First-principles data

When Sr₆Ca₂N₄Se [#160] (under biaxial strain of +1.6% in the (0001) plane, other dimensions fixed) is calculated with hybrid DFT (HSE06) (remark: without LO-TO splitting), the top optical phonon is 426 cm⁻¹. We ran LAK on intermetallic Mg₂AuCu₃ [#166] and found that its density of states within about 0.2 eV of the Fermi level is 0.408 states/eV per atom. When InSbTeO₆ [#149] is calculated with DFT-PBEsol, the mean electron mass is 0.21 electron masses. We ran WC on indium(III) arsenate (InAsO₄) [#63] and found that its elastic Debye temperature is 358.9 K.